CaAlSn [Pnma] was studied in r²SCAN, where its plasma frequency equals 3.89 eV, its rms Fermi velocity equals 6.28 ×10⁵ m/s, its resistivity times mean free path equals 21.9 ×10⁻¹⁶ Ω m², its lowest plasma frequency equals 3.03 eV, its highest plasma frequency equals 4.51 eV and its resistivity times mean free path along best axis equals 17.6 ×10⁻¹⁶ Ω m². FrAu2As [Cmcm] was studied in r2SCAN+rVV10 shifted to the HSE06 gap, where its refractive index at long wavelengths equals 2.80, its electronic permittivity equals 7.86, its refractive index at 589 nm equals 3.22, its birefringence at long wavelengths equals 0.765, its birefringence at 589 nm equals 1.301 and its onset of direct absorption at 1 per μm equals 1.58 eV. LiGaCr4Se8 [F-43m] was studied in r2SCAN + spin-orbit coupling, where its spin magnetisation equals 0.47 T. Within r²SCAN, ThTc4Ge2 [Cmmm] is found to have an interband ε2 (3 eV) of 32 and an interband ε2 (5 eV) of 13. Within r²SCAN, Tc3NiP4 [Pm] is found to have a resistivity times mean free path along worst axis of 63.3 ×10⁻¹⁶ Ω m². Ag2TeO5 [Cc] was studied in r2SCAN + spin-orbit coupling, where its valence spin splitting equals 39 meV, its conduction spin splitting equals 12 meV and its conduction spin splitting coefficient α equals 0.14 eV Å. SrLa3Zn4 [P4/mmm] was studied in r²SCAN, where its elastic constant (C11) equals 83.8 GPa, its elastic constant (C12) equals 16.2 GPa, its elastic constant (C13) equals 32.1 GPa, its elastic constant (C33) equals 66.9 GPa, its elastic constant (C44) equals 31.2 GPa and its elastic constant (C66) equals 19.9 GPa. ordered Ge0.5Si0.5F3 [Fmmm] was studied in r2SCAN+rVV10 shifted to the HSE06 gap, where its refractive index at long wavelengths equals 1.47, its electronic permittivity equals 2.17, its refractive index at 589 nm equals 1.49, its birefringence at long wavelengths equals 0.067, its birefringence at 589 nm equals 0.067 and its Abbe number equals 43. Within r2SCAN + spin-orbit coupling, γ′-TiCo3 is found to have an orbital moments (spins along a, Ti) of -0.013 μB and an orbital moments (spins along a, Co) of 0.056 μB. RbZnInAs2 [C2/m] was studied in r2SCAN+rVV10, where its mean Bader basin volume (Rb) equals 29.9 Å³, its mean Bader basin volume (Zn) equals 15.8 Å³, its mean Bader basin volume (In) equals 23.6 Å³ and its mean Bader basin volume (As) equals 35.5 Å³. K2TiBr4Cl2 [C2/m] was studied in r2SCAN+rVV10, where its energy above hull equals 1 meV/atom, its cohesive energy equals 3.53 eV/atom and its density equals 3.35 g/cm³. chromium disilicide [I4/mmm] was studied in r²SCAN, where its permittivity at 633 nm (ε1) equals 22 and its permittivity at 633 nm (ε2) equals 9.1.